Simulation summary

revPBE+D3(BJ) predicts that MgZnSSe(11-20) (space group P3m1, #156) (slab thickness = 6.0 Å) has a conduction band minimum below the vacuum level of 3.22 eV. PW91 gives a (110)-cut slab of CdSe (~9 Å thick) a conduction band minimum below the vacuum level of 4.20 eV. HSE06@PBE gives the (100) surface of Cd3SeS2 (space group Imm2) (10.4 Å film) a conduction band minimum below the vacuum level of 4.17 eV. BLYP predicts that CuPt-ordered GaAlAs2(11-20) (slab thickness = 16.0 Å) has a conduction band minimum below the vacuum level of 3.67 eV. PBE0 predicts that InGaMgO4(11-20) (space group R3m, #160) (slab thickness = 6.7 Å) has a conduction band minimum below the vacuum level of 3.34 eV. HSE06 predicts that a sheet of α-TiNBr (space group Pmmn) (2 layers) has a conduction band minimum below the vacuum level of 5.30 eV. TPSS predicts that Ga2Al3P2As3(100) (space group Imm2, #44) (slab thickness = 5.9 Å) has a conduction band minimum below the vacuum level of 5.04 eV. PBE predicts that Al5P3As2(11-20) (space group R3m, #160) (slab thickness = 7.9 Å) has a conduction band minimum below the vacuum level of 4.29 eV. PBE+D3(BJ) predicts that a free-standing 2D crystal of AgSbBr4 (space group P2/m, #10) (thickness of 3 layers) has a conduction band minimum below the vacuum level of 4.64 eV. r²SCAN predicts that BaSrBiCl(110) (space group P4/mmm, #123) (slab thickness = 6.6 Å) has a conduction band minimum below the vacuum level of 2.36 eV. HSE06@PBE predicts that SnGeTe2(010) (space group Cm, #8) (slab thickness = 12.9 Å) has a conduction band minimum below the vacuum level of 3.89 eV. PBE gives 6H-ZnS(10-10) (space group P63mc, #186) (slab thickness = 4.4 Å) a conduction band minimum below the vacuum level of 4.24 eV. In experiments on ZnS (phase not stated), the electron affinity is 3.9 eV (300 K). PBE0@PBE predicts that hexagonal Li3Sb(0001) (slab thickness = 12.5 Å) has a conduction band minimum below the vacuum level of 1.82 eV. Experimentally, Li3Sb (hexagonal, P63/mmc) has an electron affinity of 2.9 eV (n-type photocathode). HSE06@PBE gives the (001) facet of altaite (PbTe) (slab thickness = 16.1 Å) a conduction band minimum below the vacuum level of 3.60 eV. When PbTe (cubic, Fm-3m) is measured, the electron affinity is 4.6 eV (298 K). PBEsol+D3(BJ) gives a free-standing 2D crystal of InGa3Se4 (space group P21/m, #11) (thickness of 3 layers) (remark: doubtful) a conduction band minimum below the vacuum level of 4.09 eV. PBE+D3(BJ) predicts that a sheet of CuI (space group P3m1) (3 layers) has a conduction band minimum below the vacuum level of 3.00 eV. Experiment gives CuI (F-43m) an electron affinity of 2.1 eV. PBE+D3(BJ) gives SiC3(11-20) (space group R3m, #160) (slab thickness = 5.6 Å) a conduction band minimum below the vacuum level of 4.49 eV. PBE+D3(BJ) predicts that a sheet of Ga2TeS (remark: doubtful) has a conduction band minimum below the vacuum level of 4.61 eV. PBEsol gives TaPO5(100) (space group P4/nmm, #129) (slab thickness = 6.5 Å) a conduction band minimum below the vacuum level of 5.10 eV. PBE gives InGaAlAs3(11-20) (space group P3m1, #156) (slab thickness = 4.2 Å) a conduction band minimum below the vacuum level of 3.64 eV. LDA predicts that a sheet of W2S3Se (space group Pmn21) (2 layers) (remark: doubtful) has a conduction band minimum below the vacuum level of 4.66 eV. PBEsol gives a free-standing 2D crystal of PdPtSe2S2 a conduction band minimum below the vacuum level of 4.11 eV. HSE06@PBE gives a free-standing 2D crystal of TlInAl2Br8 (space group P-1, #2) (thickness of 2 layers) a conduction band minimum below the vacuum level of 3.72 eV. PBE gives the (100) facet of matlockite (PbFCl) (space group P4/nmm, #129) (slab thickness = 10.2 Å) a conduction band minimum below the vacuum level of 3.02 eV.